r2SCAN+rVV10 gives a vacuum-separated ZrO$_2$ (010) slab containing 12 cation layers and constructed from the monoclinic structure (space group P21/c) (bare) (remark: not checked against measurements) an average metal–oxygen bond distance for surface O bonded to 2 cations of 1.99 Å, an average Bader charge of surface O_2c of -1.24 e, an average metal–oxygen bond distance for surface O bonded to 4 cations of 2.24 Å and an average Bader charge of surface O_4c of -1.38 e.
r2SCAN+rVV10 gives a freestanding Hf$_{0.5}$Zr$_{0.5}$O$_2$ membrane with (001) faces and 6 cation layers, derived from the polar oIII polymorph (Pca2_1) (polar axis c, Hf and Zr in alternate planes, with 1 H2O taken up on each face per 26 Å² cell, faces named by its polarization as cut) (remark: not checked against measurements; the film left that phase as it relaxed, and what it became depends on the search) an avg. O bond length (O CN = 2, negative polar face) of 1.96 Å, a mean Bader charge on O atoms coordinated to 2 cations on the negatively poled surface of -1.25 e, an avg. O bond length (O CN = 3, negative polar face) of 2.11 Å, a mean Bader charge on O atoms coordinated to 3 cations on the negatively poled surface of -1.33 e, an avg. O bond length (O CN = 4, negative polar face) of 2.19 Å and a mean Bader charge on O atoms coordinated to 4 cations on the negatively poled surface of -1.34 e.
r2SCAN+rVV10 predicts that a free-standing α-Al$_2$O$_3$(10-10) thin film (corundum, R-3c, 12 cation layers) (indexed on a 4.8 × 4.8 × 13.0 Å cell, in-plane lattice relaxed, with areas as cut, bare) (remark: not checked against measurements) has an average metal–oxygen bond distance for surface O bonded to 2 cations of 1.76 Å, an average Bader charge of surface O_2c of -1.63 e, an average metal–oxygen bond distance for surface O bonded to 3 cations of 1.87 Å and an average Bader charge of surface O_3c of -1.66 e.
r2SCAN+rVV10 gives a free-standing (001) film of 3 cation layers cut from α-PbO2-type (Pbcn) TiO2 (indexed on a 4.5 × 5.5 × 4.9 Å cell, bare) (remark: not checked against measurements) an average metal–oxygen bond distance for surface O bonded to 2 cations of 1.85 Å, an average Bader charge of surface O_2c of -1.09 e, an average metal–oxygen bond distance for surface O bonded to 3 cations of 2.02 Å and an average Bader charge of surface O_3c of -1.22 e.